Simulation summary

- protonolysis reaction ReCl5 + CH3CH(CH3)OH → Re(CH3CH(CH3)O)Cl4 + HCl in the gas phase: transition-state theory with Eckart tunneling on r2SCAN-D4//ωB97X-D3(BJ) (remark: the same calculation in ωB97M-V missed its lab check on rates; strong spin-orbit coupling is left out) log10 of the rate constant in cm³ molecule⁻¹ s⁻¹ (100 °C, high-pressure limit) -12.3, log10 of the rate constant in cm³ molecule⁻¹ s⁻¹ (200 °C, high-pressure limit) -12.9, log10 of the rate constant in cm³ molecule⁻¹ s⁻¹ (300 °C, high-pressure limit) -13.3, log10 of the rate constant in cm³ molecule⁻¹ s⁻¹ (400 °C, high-pressure limit) -13.5
- reaction Ir(CH2CHCHCH2)(Cp)* → Ir(CH2CHCCH2)(Cp)* + H* on Ir(211) precovered with 7.7 NH per nm², simulation cell of 1.82 nm² in the surface plane: harmonic transition-state theory on optB88-vdW//rev-vdW-DF2 (remark: the same calculation in rev-vdW-DF2 missed its lab check on clean surfaces' barriers; the barrier may be too high, as the path starts above the reactants' lowest state; may be too fast, as any rise to the separated fragments isn't counted) log10 of the forward rate constant in s⁻¹ (200 °C) 1.9, log10 of the forward rate constant in s⁻¹ (300 °C) 3.8, log10 of the forward rate constant in s⁻¹ (400 °C) 5.2